DFT results

Pb<sub>2</sub>Mg<sub>2</sub>Ba [P4/nmm], geometry optimized at the r²SCAN level
functional: HSE06
mean Fermi velocity: 12.3 ×10⁵ m/s